We ran r²SCAN+U on manganese(III) arsenate (space group P21/c, #14) (temp. 300 K) and found that its median mean free path (MFP) of heat-conducting phonons is 12 nm, its thermal-conductivity-weighted median phonon group velocity is 2.6 km s⁻¹ and its thermal-conductivity-weighted median phonon lifetime is 4.3 ps.

When ZrMgN2 (space group I41/amd, #141) (temp. 300 K) is calculated with DFT-r2SCAN, the median mean free path (MFP) of heat-conducting phonons is 110 nm, the thermal-conductivity-weighted median phonon group velocity is 4.9 km s⁻¹ and the thermal-conductivity-weighted median phonon lifetime is 14 ps.

When ordered Ba0.25Sr0.75Te (space group Pm-3m, #221) (temp. 300 K) is calculated with r²SCAN+rVV10, the median mean free path (MFP) of heat-conducting phonons is 32 nm, the thermal-conductivity-weighted median phonon group velocity is 1.7 km s⁻¹ and the thermal-conductivity-weighted median phonon lifetime is 15 ps.

We ran DFT-r2SCAN on RuPtBaO6 (space group P312, #149) (temp. 300 K) and found that its median mean free path (MFP) of heat-conducting phonons is 15 nm, its thermal-conductivity-weighted median phonon group velocity is 2.4 km s⁻¹ and its thermal-conductivity-weighted median phonon lifetime is 7.6 ps.

When scandium orthoarsenate (space group Cmcm, #63) (temp. 600 K) is calculated with DFT-r2SCAN, the median mean free path (MFP) of heat-conducting phonons is 13 nm, the thermal-conductivity-weighted median phonon group velocity is 3.2 km s⁻¹ and the thermal-conductivity-weighted median phonon lifetime is 3.8 ps.

When zirconium tritelluride (space group P21/m, #11) (temp. 300 K) is calculated with r²SCAN+rVV10, the median mean free path (MFP) of heat-conducting phonons is 37 nm, the thermal-conductivity-weighted median phonon group velocity is 1.8 km s⁻¹ and the thermal-conductivity-weighted median phonon lifetime is 18 ps.

When CuAlSiSe4 (space group I-4) (at 300 K) is calculated with DFT-r2SCAN, the median mean free path (MFP) of heat-conducting phonons is 120 nm, the thermal-conductivity-weighted median phonon group velocity is 2.4 km s⁻¹ and the thermal-conductivity-weighted median phonon lifetime is 50 ps.

We ran r²SCAN+U on Ba3NiTa2O9 (space group P-3m1) (at 600 K) and found that its median mean free path (MFP) of heat-conducting phonons is 11 nm, its thermal-conductivity-weighted median phonon group velocity is 2.7 km s⁻¹ and its thermal-conductivity-weighted median phonon lifetime is 4.3 ps.

We ran r²SCAN+rVV10 on Ca3AsP (space group P21/c, #14) (temp. 600 K) and found that its median mean free path (MFP) of heat-conducting phonons is 9.6 nm, its thermal-conductivity-weighted median phonon group velocity is 2.6 km s⁻¹ and its thermal-conductivity-weighted median phonon lifetime is 3.5 ps.

We ran r²SCAN+U on La2CoCrO6 (space group R-3) (at 300 K) and found that its median mean free path (MFP) of heat-conducting phonons is 8.4 nm, its thermal-conductivity-weighted median phonon group velocity is 3.0 km s⁻¹ and its thermal-conductivity-weighted median phonon lifetime is 3.5 ps.

When PtGeSe (space group Pca21, #29) (temp. 600 K) is calculated with DFT-r2SCAN, the median mean free path (MFP) of heat-conducting phonons is 59 nm, the thermal-conductivity-weighted median phonon group velocity is 2.5 km s⁻¹ and the thermal-conductivity-weighted median phonon lifetime is 21 ps.

When Co2GeO3 (space group P-1, #2) (temp. 300 K) is calculated with r²SCAN+U, the median mean free path (MFP) of heat-conducting phonons is 35 nm, the thermal-conductivity-weighted median phonon group velocity is 2.5 km s⁻¹ and the thermal-conductivity-weighted median phonon lifetime is 12 ps.

When lithium nitridoferrate(II) (space group P-1, #2) (temp. 300 K) is calculated with DFT-r2SCAN, the median mean free path (MFP) of heat-conducting phonons is 17 nm, the thermal-conductivity-weighted median phonon group velocity is 3.4 km s⁻¹ and the thermal-conductivity-weighted median phonon lifetime is 4.7 ps.

When VSc2CaO6 (space group P1, #1) (temp. 300 K) is calculated with r²SCAN+U, the median mean free path (MFP) of heat-conducting phonons is 41 nm, the thermal-conductivity-weighted median phonon group velocity is 4.2 km s⁻¹ and the thermal-conductivity-weighted median phonon lifetime is 9.1 ps.

When ZrTiS6 (space group Pm) (at 600 K) is calculated with r²SCAN+rVV10, the median mean free path (MFP) of heat-conducting phonons is 16 nm, the thermal-conductivity-weighted median phonon group velocity is 2.9 km s⁻¹ and the thermal-conductivity-weighted median phonon lifetime is 4.9 ps.

When Fe2Ba2LiN3 (space group C2/c, #15) (temp. 300 K) is calculated with DFT-r2SCAN, the median mean free path (MFP) of heat-conducting phonons is 28 nm, the thermal-conductivity-weighted median phonon group velocity is 2.3 km s⁻¹ and the thermal-conductivity-weighted median phonon lifetime is 12 ps.